{"compound": "zinc-blende GeC", "space_group": "F-43m", "method": "PET-OMAD-S (machine-learned potential)", "atomic volume [Å³ per atom]": 12}